[WO₂(C₂H₅O₂)(OH)(H₂O)] (solvent: water), octahedral, singlet, ligand bound by 1 alcohol O and 1 alcohol OH, protonated at coordinated alcohol O; ligand, in any protonation state: ethylene glycol | B3LYP-D4/C-PCM with 12 explicit outer waters | number of HOH···solute hydrogen bonds from the outer waters: 4
[MoO₂(C₆H₄NO₂)(OH)(H₂O)] (solvent: water), octahedral, singlet, ligand bound by 1 carboxyl O and 1 ring N; ligand, in any protonation state: picolinate | B3LYP-D4/C-PCM with 12 explicit outer waters (remark: a structure keeps a stray imaginary mode) | number of HOH···solute hydrogen bonds from the outer waters: 4
aqueous [MoO2(C9H6NO)(OH)(H2O)], octahedral, singlet, ligand bound by 1 phenolic O and 1 ring N; ligand, in any protonation state: 8-hydroxyquinolinate | B3LYP-D4/C-PCM with 12 explicit outer waters | number of HOH···solute hydrogen bonds from the outer waters: 2